Calculated properties

Compound & Space group & System & experiment & Functional & Result \\
\hline
BeN2P & No. 12 & - & - & r²SCAN & density 2.98 g/cm³; energy above competing phases 103 meV/atom; cohesive energy 5.09 eV/atom \\
Se5Ti2 & No. 11 & - & - & r2SCAN+rVV10 & density 5.28 g/cm³; energy above competing phases 8 meV/atom; cohesive energy 4.44 eV/atom; states at Fermi level 0.05 per eV per atom \\
As4Ga2GeZn & No. 121 & - & - & r²SCAN & density 5.29 g/cm³; energy above competing phases 1 meV/atom; cohesive energy 3.15 eV/atom \\
Li2Zn2GeO5 & Pnma & no spin & - & r²SCAN & density 4.41 g/cm³; cohesive energy 4.29 eV/atom \\
ClRhSe3Si & No. 11 & - & - & r2SCAN+rVV10 & density 4.73 g/cm³; energy above competing phases 46 meV/atom; cohesive energy 4.03 eV/atom \\
zinc(II) oxide & No. 194 & - & ZnO (P63mc): cohesive energy = 3.77 eV per atom (four-coordinate structure); ZnO (zincite, P63mc): density = 5.66 g/cm³ (293 K) & r²SCAN & density 6.86 g/cm³; energy above competing phases 194 meV/atom; cohesive energy 3.57 eV/atom \\
Ge5Te3 & No. 166 & - & - & r2SCAN+rVV10 & density 5.76 g/cm³; energy above competing phases 97 meV/atom; cohesive energy 3.43 eV/atom; states at Fermi level 0.09 per eV per atom \\
CrY & No. 129 & - & - & r²SCAN & density 4.85 g/cm³; energy above competing phases 89 meV/atom; cohesive energy 3.71 eV/atom; states at Fermi level 0.74 per eV per atom \\
Ge2Bi5 & P2/m & - & - & r2SCAN+rVV10 & density 8.84 g/cm³; energy above competing phases 53 meV/atom; cohesive energy 2.93 eV/atom; states at Fermi level 0.20 per eV per atom \\
CaRu2Se5 & Pmn21 & - & - & r²SCAN & density 6.51 g/cm³; energy above competing phases 222 meV/atom; cohesive energy 4.17 eV/atom \\
AgInSe4Zn2 & No. 164 & - & - & r2SCAN+rVV10 & density 6.13 g/cm³; energy above competing phases 64 meV/atom; cohesive energy 3.10 eV/atom \\
Lu2NiO5 & Pbam & - & - & r2SCAN+U & density 8.71 g/cm³; energy above competing phases 113 meV/atom \\
Bi3K2O18Os3Sc2Ti & No. 143 & - & - & HSE & density 7.48 g/cm³; energy above competing phases 71 meV/atom \\
LaMo2N6Y & No. 136 & - & - & r²SCAN & density 6.85 g/cm³; energy above competing phases 151 meV/atom; cohesive energy 5.76 eV/atom; states at Fermi level 0.18 per eV per atom \\
CsCl-type strontium telluride & No. 221 & - & SrTe (Fm-3m): cohesive energy = 660 kJ/mol (heats of formation); SrTe (rock-salt, Fm-3m): density = 4.83 g/cm³ & r2SCAN+rVV10 & density 5.37 g/cm³; energy above competing phases 250 meV/atom; cohesive energy 4.01 eV/atom \\
Cu4NiO5 & C2/c & - & - & r2SCAN+U & density 6.59 g/cm³ \\
AsBaMn & No. 129 & - & - & r²SCAN & density 4.92 g/cm³; energy above competing phases 118 meV/atom; cohesive energy 3.58 eV/atom; states at Fermi level 0.30 per eV per atom \\
FePo2 & No. 164 & - & - & r2SCAN+rVV10 & density 9.56 g/cm³; energy above competing phases 165 meV/atom; cohesive energy 3.11 eV/atom; states at Fermi level 0.76 per eV per atom \\
CoSb2TiZn & No. 8 & - & - & r2SCAN+rVV10 & density 6.91 g/cm³; energy above competing phases 70 meV/atom; cohesive energy 3.79 eV/atom; states at Fermi level 0.10 per eV per atom \\
Te5Ti4 & No. 12 & spin polarisation off & - & r2SCAN+rVV10 & density 6.45 g/cm³; cohesive energy 4.41 eV/atom; states at Fermi level 0.719 per eV per atom \\
AlF3Mn2O2 & No. 7 & - & - & r2SCAN+U & density 4.01 g/cm³; energy above competing phases 71 meV/atom \\
Cd4CoMo12O48Zn7 & No. 1 & - & - & r2SCAN+U & density 1.78 g/cm³; energy above competing phases 86 meV/atom \\
B3Mn & No. 12 & - & - & r²SCAN & density 4.89 g/cm³; energy above competing phases 35 meV/atom; cohesive energy 5.69 eV/atom; states at Fermi level 0.18 per eV per atom \\
CoO2Sr & No. 43 & - & - & r2SCAN+U & density 5.30 g/cm³ \\